Within r2SCAN+rVV10, bilayer SnSeS is found to have a normal stiffness of 43.5 GPa/nm, a shear stiffness of 15.7 GPa/nm and a gap between the layers' outermost nuclei of 3.073 Å.

rhombohedral BaTiF6(10-10) covered by cubic Nb(100) was studied in r2SCAN+rVV10 with HSE06 band edges (remark: this method failed a lab check: a barrier's change between two metals on one substrate), where its electron barrier equals 0.53 eV and its hole barrier equals 6.11 eV.

Within r2SCAN+rVV10, cubic LaH2(110) grown on hexagonal ZnO(11-20) is found to have a shortest distance across of 1.71 Å and an interface dipole of -2.44 eV.

Within r2SCAN+rVV10 with HSE06 band edges, a hexagonal Li3N(10-10)/tetragonal SrBr2(100) stack is found to have a valence offset (film less substrate) of 3.81 eV and a conduction offset (film less substrate) of 0.30 eV.

Within r2SCAN+rVV10, I41/amd TbPO4(100) on P63/mmc MoTe2(0001) is found to have a work of separation of 0.41 J/m², a shortest distance across of 3.13 Å and an interface dipole of 0.09 eV.

Within r2SCAN with hybrid band edges, the amorphous SiZrO4/4H-SiC insulator-semiconductor interface (remark: a learned potential made the glass; this method failed a lab check: barrier for electrons) is found to have an electron barrier of 1.267 eV.

an orthorhombic BiNbO4(010)/monoclinic ScAl3N4(010) [wurtzite (11-20)] stack was studied in r2SCAN+rVV10 with HSE06 band edges, where its valence offset (film less substrate) equals -1.40 eV and its conduction offset (film less substrate) equals -2.30 eV.

Within r2SCAN+rVV10 with HSE06 band edges, cubic CdSe(110) covered by hexagonal NbSi2(0001) (remark: this method failed a lab check: a barrier's change between two metals on one substrate) is found to have an electron barrier of 0.06 eV and a hole barrier of 1.33 eV.

R-3m SmSI(0001) on Cmce P(010) was studied in r2SCAN+rVV10 with HSE06 band edges (remark: 4f levels left out), where its valence offset (film less substrate) equals -2.10 eV and its conduction offset (film less substrate) equals 0.69 eV.

orthorhombic Cr3C2(101) grown on hexagonal SrAs(10-10) was studied in r2SCAN+rVV10, where its shortest distance across equals 2.35 Å and its interface dipole equals 2.13 eV.

Within r2SCAN+rVV10, Pnna BiNbO4(100) on R-3m RbHoSe2(10-14) is found to have a work of separation of 0.82 J/m², a shortest distance across of 2.23 Å and an interface dipole of 0.29 eV.

monolayer PtSTe stacked on monolayer PtTe2 was studied in r2SCAN+rVV10, where its binding energy equals 14.81 meV/Å², its spacing equals 3.763 Å and its interface dipole equals -0.118 eV.

Within r2SCAN+rVV10 with HSE06 band edges, the 1L-MoTe2/Re(0001) interface (remark: this method failed a lab check: a barrier's change between two contacts, against spectra) is found to have an electron barrier of 0.59 eV and a hole barrier of 0.786 eV.

rhombohedral KNdTe2(0001) covered by hexagonal Co(0001) was studied in r2SCAN+rVV10 with HSE06 band edges (remark: this method failed a lab check: a barrier's change between two metals on one substrate; 4f levels left out), where its electron barrier equals 1.75 eV and its hole barrier equals -0.16 eV.

Within r²SCAN, amorphous ZrO2 with an IrNb metal gate (remark: a learned potential made the glass; this method failed a lab check: effective work function on HfO₂) is found to have an effective work function of 4.206 eV.

a Li/AlGaN2(000-1) Schottky contact was studied in r2SCAN with HSE06 band edges (remark: this method failed its lab check), where its electron barrier equals 1.55 eV and its hole barrier equals 2.64 eV.

amorphous HfSiO4 with a largely disordered Cu3La metal gate, interfacial oxygen 7 nm⁻² was studied in r2SCAN with HSE06 band edges (remark: a learned potential made the glass; doubtful), where its hole barrier equals 4.911 eV.

the amorphous Ti0.8Y0.2O1.63N0.18/4H-SiC insulator-semiconductor interface was studied in r2SCAN with hybrid band edges (remark: a learned potential made the glass), where its hole barrier equals 1.326 eV.

Within r2SCAN+rVV10, Os(0001) on La-ended La2SiO5(010) (X1 oxyorthosilicate structure) (remark: this method failed a lab check: a work of adhesion's change between two substrates) is found to have a work of separation of 1.11 J/m², a work of adhesion (at most twice the metal's surface energy) of 1.11 J/m² and a contact angle of 134 degrees.

an YSi/diamond(111) Schottky contact was studied in r2SCAN with HSE06 band edges (remark: this method failed its lab check), where its electron barrier equals 4.01 eV and its hole barrier equals 1.28 eV.

Within r2SCAN+rVV10 with HSE06 band edges, a tetragonal PbTiO3(100)/cubic TiPtGe(110) stack is found to have a valence offset (film less substrate) of -2.29 eV and a conduction offset (film less substrate) of -0.93 eV.

Within r2SCAN+rVV10 with HSE06 band edges, monolayer ZrSSe stacked on monolayer SnS (remark: unreliable, as it has next to no gap) is found to have an electron barrier from the lower sheet into the upper of -1.671 eV.

Within r2SCAN+rVV10 with HSE06 band edges, an orthorhombic Cu2MgSiS4(010)/tetragonal CaZnF4(101) stack is found to have a valence offset (film less substrate) of 3.92 eV and a conduction offset (film less substrate) of -0.80 eV.

a Ti3Pt5/AlGaAs2(001) Schottky contact was studied in r²SCAN, where its interface energy equals 0.94 J/m².